* amorphous In-Ga-Zn oxide (In:Ga:Zn = 4:1:1), O atom (bonded to 4 In; 3.05 Å from the defect) at an O vacancy holding two H (charge 0; as two H on metals; the missing O was bonded to 3 In and 1 Zn; nearest metals In at 2.1 Å, In at 2.1 Å, In at 2.1 Å, In at 3.3 Å and In at 3.8 Å): DFT-r2SCAN (remark: such values missed their lab check; a learned potential made the glass; includes a lasting rearrangement of the glass) ¹⁷O C_Q -1.43 MHz, quadrupole asymmetry parameter η 0.39